DFT results

When a sheet of Sb2Te2S is calculated with r2SCAN (remark: doubtful: it includes the strain energy of another functional's geometry), the E_form is -0.1 eV per atom.

We ran PBEsol on monoclinic barium strontium fluoride (BaSr3F8) in C2/m and found that its E_form is -3.9 eV per atom.

When trigonal K6SO5 in P31m is calculated with PBE, the E_form is -1.0 eV per atom.

When Hf2Ti2NbC3N2 in Imm2 is calculated with r²SCAN+rVV10 (remark: doubtful: it includes the strain energy of another functional's geometry), the E_form is -1.4 eV per atom.